Computed values

2H-aluminum nitride, Tc_Al, charge -1, spin 5/2, about C3v symmetry, nucleus: Al with 4 N at 1.84 to 1.91 Å, 3.12 Å from the atom with the most spin, mean of 6 alike by r2SCAN on HSE06 geometries (remark: the isotropic part lacks core polarization) → ²⁷Al Fermi contact coupling A_iso 3.63 MHz, b(²⁷Al) = (A∥ − A_iso)/2 0.45 MHz